{"compound": "methylated amorphous SiO2 (a model of SiOCH), with 2.8 Si-CH3 and 1.4 OH per nm²", "system": "reaction O-H* + Hf(NMe2)4 → O-Hf(NMe2)3* + HNMe2 (Hf(NMe2)4 = tetrakis(dimethylamido)hafnium) at a full inhibitor layer of (dimethylamino)trimethylsilane (bound by SiMe3(NMe2) + H* → SiC3H9* + C2H7N; 0.7 per nm²), 1.45 nm² cell, gas at 10 Pa", "method": "transition-state theory on optB88-vdW//r2SCAN+rVV10", "remark": "not checked against measurements; from a constrained structure, not a true saddle; one patch of a glass that a learned potential made; the slab may have a lower form; the top may be a constrained point on the way into the layer; with estimated vibrations", "log10 of the net rate per site in s⁻¹ at 150 °C, ignoring competing reactions": 0.5, "log10 of the net rate per site in s⁻¹ at 250 °C, ignoring competing reactions": -0.7, "log10 of the net rate per site in s⁻¹ at 350 °C, ignoring competing reactions": -1.4}